Computed values

compound & symmetry & case & method & result & experiment \\
\hline
ZrZnAsN & Pmmn & elements: metals & r²SCAN & lowest E$_f$ (antisite pair) 3.51 eV & - \\
wurtzite MnO & P63mc & - & r²SCAN+U & bulk modulus K 118 GPa & MnO (rock salt, Fm-3m): bulk modulus = 149.22 GPa (280 K, isothermal, pulse ultrasonics) \\